{"compound": "Ba2Sr7", "space_group": "P-3m1", "method": "optPBE-vdW", "mean density of states in a window of roughly ±0.4 eV centred on E_F [states/eV per atom]": 1.453}
{"compound": "BaCa2La3Ge3Sn3", "space_group": "C2, No. 5", "method": "r2SCAN meta-GGA", "atomic volume [Å3/atom]": 30}
{"compound": "Hf4IrAu", "space_group": "P4/mmm, No. 123", "method": "GGA-PBEsol", "mean density of states in a window of roughly ±0.4 eV centred on E_F [states/eV per atom]": 0.582}
{"compound": "MgBeGe2P4", "space_group": "C2", "method": "r2SCAN meta-GGA", "median optical excitation energy [eV]": 4.756, "mixing energy relative to MgGeP2 and BeGeP2 in the I-42d structure [meV atom⁻¹]": 46.66}